{"formula": "monoclinic La₂Rh₂Ga", "sg": "C2/c, #15", "xc": "DFT (r2SCAN)", "average volume per atom [Å³ per atom]": 22.0}